With r2SCAN+rVV10, we obtain for a surface Al atom (bonded to 6 Ru and 2 Al, and to F of the adsorbate; 0.1 Å above the adsorbate-free surface's top heavy atom; one of 2 alike) beside intact adsorbed WF6 on bare (110) face of RuAl (coverage 1.00 per nm²) (remark: partly dissociated, with a bond stretched by over 18%; at best metastable, as a reacted form is lower) a length of the shortest aluminum–ruthenium bond of 2.52 angstrom, a longest Al–Ru bond length of 2.74 angstrom, a shortest Al–Al bond length of 2.90 angstrom, a largest bond length d(Al–Al) of 3.01 angstrom and an Al–F(ads) bond length of 1.89 angstrom.